DFT results

Compound & Space group & Method & Solar absorptance α_s (opaque) [%] & Visible light transmittance of a 10 nm film [%] & Width of the energy range where the principal components of Re ε differ in sign [eV] & Absorptive part ε_2 of the interband dielectric function averaged from 800 to 2500 nm \\
\hline
Y4CON2 & I4/mmm & DFT (r2SCAN) & 72 & 57 & 0.00 & 7.3 \\
CuIn2AsSe2 & I-4m2 & r2SCAN+rVV10 & 69 & 53 & 0.00 & 3.7 \\
Hf5Ru6Sn & Immm, #71 & DFT (r2SCAN) & 48 & 21 & 0.00 & 26 \\
SrGaTeO5 & C2/c, #15 & DFT (r2SCAN) & 79 & 97 & 0.97 & 2.6 \\